We ran MACE-MPA-0 (machine-learned potential) on VNiSi (No. 216) (remark: without LO-TO splitting) and found that its highest-frequency Γ mode without LO–TO splitting is 309 1/cm.

When ordered InBr0.5I0.5 (No. 38) is calculated with PET-MAD-S 1.6 (machine-learned potential) (remark: without LO-TO splitting), the highest-frequency Γ mode without LO–TO splitting is 96 1/cm.

We ran SevenNet-0 (machine-learned potential) on Mg2AgCuAs2 (No. 115) (remark: without LO-TO splitting) and found that its highest-frequency Γ mode without LO–TO splitting is 229 1/cm.

We ran MACE-MPA-0 (machine-learned potential) on NbMnGe4 (No. 12) (remark: without LO-TO splitting) and found that its highest-frequency Γ mode without LO–TO splitting is 212 1/cm.